First-principles data

## Si, pair made of gold on a lattice site and antimony on a lattice site, net spin 1 μB at charge +1 and 2 μB at charge 0
HSE results
remark: the spin is unsure; such barriers missed their lab check, and real ones can be far lower
classical e⁻ capture barrier (CCD curve crossing, q_initial = +1): 1.24 eV
Marcus-theory energy barrier to electron capture, initial charge +1: 1.12 eV
Marcus hole-capture barrier, q = 0: 0.06 eV

## ordered Hf₀.₅Zr₀.₅O₂ (Pc), pair made of a magnesium-on-hafnium substitution and interstitial hydrogen, polar orthorhombic phase, Hf and Zr in alternate (001) planes, charge -1, C1 symmetry, local vibrational mode: the 2nd highest of 2, a bend or wag of H across its bond to O
r²SCAN results
fraction of the mode's kinetic energy localized on the defect's H atom: 0.92

## hydroxylated α-Al₂O₃(0001) slab carrying 15.3 bridging OH groups per square nanometer of surface, O atom (in C12H27HfO3; bonded to C and Hf; accepting an H bond from O; O-C 1.42 Å, O-Hf 2.00 Å; one of 2 alike) of the adsorbed product of the step O-H* + Hf(OtBu)4 → O-Hf(OtBu)3* + tBuOH, coverage 0.73 per nm²
PBEsol ΔSCF on r2SCAN+rVV10 geometries results
remark: not checked against measurements; the product may have lower forms
core-level O 1s binding-energy shift (relative to O bonded to C and Hf in gaseous Hf(OtBu)4): -1.46 eV

## gaseous Nb(NMe2), name: (dimethylamido)niobium
ωB97M-V//ωB97X-D3(BJ) results
remark: not checked against measurements
vertical ionization potential: 6.13 eV
adiabatic IP: 5.95 eV
vertical electron affinity: 0.54 eV
adiabatic electron affinity Eea: 0.59 eV
anion VDE: 0.59 eV

## gaseous AlH2(NHtBu)⁺, doublet, cation of: (tert-butylamido)dihydridoaluminium
ωB97X-D3(BJ) results
aluminum–hydrogen distance (centre to ligand): 1.562 Å
Al-N internuclear distance: 1.927 Å
H–Al–H interatomic angle: 138 deg
angle H-Al-N: 111 deg

## P-substituted 2H-MoS₂ (P63/mmc, 6.25% of the S sublattice, 2.3×10²¹ dopants/cm³), bulk layered crystal, periodic array of neutral dopants, at the undoped r2SCAN+rVV10 lattice, no spin-orbit coupling
HSE06 on r2SCAN+rVV10 geometries results
remark: this method missed its lab check
hole Drude effective mass: 0.852 mₑ
ωp (unscreened): 1.93 eV

## the Σ7 (111) twist grain boundary in rock-salt TiN
GGA-PBEsol results
remark: not checked against measurements
specific grain boundary energy: 1.810 J m⁻²

## β-Si3N4(0001) with 6.0 NH2 and 6.0 NH per nm², C atom (in C6H18HfN3; bonded to 3 H and N; one of 6 alike) of the adsorbed product of the step N-H* + HfCp(NMe2)3 → N-Hf(NMe2)3* + CpH, coverage 0.67 per nm²
r2SCAN+rVV10 results
remark: the product may have lower forms
d_min(C–H): 1.09 Å
maximum bond distance r_max(C–H): 1.10 Å
r(C-N): 1.46 Å
vertical offset Δz from the highest non-H atom of the pre-adsorption surface: 3.2 Å